Li3Mn2SnAs (P4mm)
functional: r2SCAN
energy of the lowest non-ferromagnetic order relative to the ferromagnetic state: -265 meV per magnetic atom

CuNiCe (Pnma)
functional: r2SCAN
energy of the lowest non-ferromagnetic order relative to the ferromagnetic state: 5.9 meV per magnetic atom

MnBa₄O₅ (P1̄)
functional: r²SCAN+U
energy of the lowest non-ferromagnetic order relative to the ferromagnetic state: -105 meV per magnetic atom

MnK₂O₃ (C2/c)
functional: r²SCAN+U
energy of the lowest non-ferromagnetic order relative to the ferromagnetic state: -63 meV per magnetic atom